Calculated properties

We ran r2SCAN on α-lanthanum metaborate and found that its effective static dielectric constant seen by a point charge is 8.9. We ran r2SCAN+rVV10 on Zn<sub>2</sub>GeSe<sub>4</sub> (space group I-42m) and found that its effective static dielectric constant seen by a point charge is 9.5. When Ga<sub>2</sub>BaAs<sub>2</sub> (space group P2<sub>1</sub>/c) is calculated with r2SCAN, the effective static dielectric constant seen by a point charge is 19.9. When HfK<sub>2</sub>Se<sub>3</sub> (space group Cmc2<sub>1</sub>) is calculated with r2SCAN+rVV10, the effective static dielectric constant seen by a point charge is 8.5. We ran r2SCAN on lithium thiophosphate (space group I-42m) and found that its effective static dielectric constant seen by a point charge is 6.6. We ran r2SCAN on enargite-type copper thiophosphate and found that its effective static dielectric constant seen by a point charge is 9.9. When Tl3VSe2S2 (space group Fmm2) is calculated with r2SCAN+rVV10, the effective static dielectric constant seen by a point charge is 20.4. We ran r2SCAN on Ba4Nb2O9 (space group P321) and found that its effective static dielectric constant seen by a point charge is 16.8. When calcium pyrovanadate (space group P-1) is calculated with r2SCAN, the effective static dielectric constant seen by a point charge is 13.0. When Mg<sub>6</sub>SeS<sub>5</sub> (space group C2/m) is calculated with r2SCAN, the effective static dielectric constant seen by a point charge is 15.3. We ran r2SCAN+rVV10 on stannite CdCu<sub>2</sub>SiTe<sub>4</sub> (space group I-42m) and found that its effective static dielectric constant seen by a point charge is 12.5. When Sr3CaS4 (space group Cmmm) is calculated with r2SCAN+rVV10, the effective static dielectric constant seen by a point charge is 10.6. We ran r2SCAN on AsTeS<sub>2</sub> (space group P1) and found that its effective static dielectric constant seen by a point charge is 7.2. When holmium niobate (space group C2/c) is calculated with r2SCAN, the effective static dielectric constant seen by a point charge is 18.5. We ran r2SCAN+rVV10 on HfBa<sub>2</sub>S<sub>4</sub> (space group I4/mmm) and found that its effective static dielectric constant seen by a point charge is 27.2. We ran r2SCAN on ilmenite magnesium titanate and found that its effective static dielectric constant seen by a point charge is 17.3.